r²SCAN predicts that the (100) surface of Mg5Sc4 in I4/mmm (9.4 Å film) has an E_surf of 1.11 J/m2. GGA-PBEsol predicts that the (11-20) surface of Na4CdAs2 in R-3m (10.2 Å film) has a VBM depth below vacuum of 3.64 eV. optB86b-vdW gives Rh substituting for Nb in Nb3Ir in Pm-3n (1 in 24) a N(E) within ~0.4 eV of EF of 0.805 states/eV per atom. GGA-PBEsol predicts that a (10-11) film of Fe4Ni (about 8 Å thick ({733} on the underlying cubic axes)) has a N(E) within ~0.2 eV of EF of 1.112 states/eV per atom, a spin polarization near EF of -44.88 % and a maximum atom-resolved spin moment of 2.790 μB. r²SCAN predicts that a thin (101)-oriented layer of Ca₃W₂N₆ (ca. 8 Å thick, in the ordered crystal's own setting, outermost N sites occupied by P) has an electron affinity (EA) of 4.24 eV. r²SCAN gives Cs₃RbAu₂P₂ in Pm, no. 6 a length of lattice vector a of 6.508 angstrom, a unit-cell edge length b of 6.660 angstrom and a unit cell dimension c of 6.746 angstrom. HSE predicts that Hf₂TaS₄Se₂ in P3m1, no. 156 has a N(E) within ~0.4 eV of EF of 0.215 states/eV per atom. HSE gives LiAgAlGaS4 in I-4 an incompressibility of 56 GPa. HSE predicts that the (010) facet of KAs₂ in C2/m, no. 12 (10.9 Å thin film) has an average nearest-neighbour interatomic distance of 2.675 angstrom, a slab thickness d between the centres of the outermost atoms of 10.14 angstrom and a shortest interatomic distance d_min of 2.277 angstrom. GGA-PBEsol predicts that Mn₂AlZn in P4/mmm, no. 123 has a total magnetic moment per atom of 1.15 μB per atom. HSE06+D3(BJ) predicts that HfSnPtS₆ in P3m1, no. 156 has a calculated maximum bandgap in the neighbourhood of the Fermi energy of 1.478 eV and a calculated occupied-unoccupied gap of 1.478 eV. HSE gives the (100) facet of Ca₄FeO₅ in I4/m, no. 87 (11.0 Å thin film) an electron affinity (EA) of 1.00 eV. r²SCAN predicts that the (010) facet of Ag₂Al in P2₁/m, no. 11 (10.4 Å thin film) has a calculated electronic band gap of 0.00 eV. GGA-PBEsol predicts that the (110) facet of thortveitite-type Mn₂As₂O₇ (5.2 Å thin film) (remark: not the ground state) has a VBM depth below vacuum of 5.87 eV. r²SCAN predicts that Cd substituting for Cu in Cu2Al3 in P-3m1 (1 in 12) has a length of lattice vector a of 4.133 angstrom, a unit cell dimension c of 5.069 angstrom, an average distance from the impurity site to the 11 nearest atoms of 2.752 angstrom and a ΔV/V (per-atom volumes) of 3.065 %. GGA-PBEsol predicts that the neutral point defect v_{Al} (site 4 of 6) in RuCoCu₂Al₆ in P3m1, no. 156 (40-atom supercell, elemental reference states) has a defect formation enthalpy ΔHf of 3.11 eV. PBEsol+DMFT predicts that the neutral point defect v_{O} in K₂FeO₆I in Fm-3m, no. 225 (calculated in a cell of 40 atoms) (remark: not the ground state) has a largest screened d-shell local moment in the paramagnetic phase of 4.673 μB and a maximum instantaneous local moment of a d shell of 4.706 μB. BLYP predicts that the (001) surface of CaLaSi2 in Cmcm (9.8 Å film) has a work function of 3.08 eV. MACE-MPA-0 (machine-learned potential) predicts that BaSr₂TeS₂ in Cc, no. 9 has an incompressibility of 38 GPa. r²SCAN+rVV10 predicts that the (110) facet of Cs₂NaFeCl₆ double perovskite in Fm-3m, no. 225 (10.9 Å thin film) has a VBM depth below vacuum of 6.59 eV. PET-OMAD-S (machine-learned potential) gives the point defect Al_{Si} in Mg₂SnSiN₄ in I-42m, no. 121 (1 out of 5) a substitutional energy of 1.28 eV. HSE predicts that the (001) facet of LaNiCu₂ in P-1, no. 2 (12.0 Å thin film) (remark: doubtful: it includes the strain energy of another functional's geometry) has an E_surf of 1.15 J/m2. SG4 gives the point defect Pt_{Pd} (6-fold site) in Pd₇ZnAs₂Te₂ in C2/m, no. 12 (1 out of 28) (remark: doubtful: it includes the strain energy of another functional's geometry) a substitutional energy of -0.02 eV. GGA-PBEsol gives SrMgSe₂ in R-3m, no. 166 an electron effective mass of 0.40 m0. r²SCAN+D4 predicts that the neutral point defect Oᵢ in Li₂SrSiO₄ in I-42m, no. 121 (32-atom supercell, elemental reference states) (remark: doubtful: it includes the strain energy of another functional's geometry) has a defect formation enthalpy ΔHf of 1.53 eV. r²SCAN predicts that the point defect Zn_{Ga} (site 2 of 2) in Ga₄Al₃Sb₇ in R3, no. 146 (1 out of 8) has a substitutional energy of 0.61 eV. GGA-PBEsol gives the neutral point defect v_{Si} in Tl₂HgSiTe₄ in I-42m, no. 121 (calculated in a cell of 32 atoms) a calculated maximum bandgap in the neighbourhood of the Fermi energy of 0.202 eV and a calculated occupied-unoccupied gap of 0.202 eV. BEEF-vdW predicts that the neutral point defect v_{I} in Ag₄Br₃I in I-42m, no. 121 (32-atom supercell, elemental reference states) (remark: doubtful: the cell, or its vacuum, may be too small for this result) has a defect formation enthalpy ΔHf of 2.72 eV. r²SCAN gives HMnOCl in Cmc2₁, no. 36 a maximum atom-resolved spin moment of 4.382 μB. r²SCAN+SOC predicts that Ti₂NbMo₃ in Amm2, no. 38 has a N(E) within ~0.2 eV of EF of 0.836 states/eV per atom. DD-RSH-CAM predicts that the neutral point defect v_{B} in Ba₂SrB₂O₆ in C2/m, no. 12 (calculated in a cell of 33 atoms) (remark: doubtful) has a calculated maximum bandgap in the neighbourhood of the Fermi energy of 5.464 eV. SevenNet-l3i5 (machine-learned potential) predicts that MgLu2TiO6 in P21/c has a Hill shear modulus of 82.86 GPa, a Young's modulus (Voigt–Reuss–Hill average) of 213.1 GPa, a VRH Poisson's ratio of 0.286, a longitudinal wave velocity of the polycrystalline aggregate of 5.980 km/s, a transverse sound velocity vt of the polycrystalline aggregate of 3.273 km/s and a ΘD (elastic) of 486.8 K.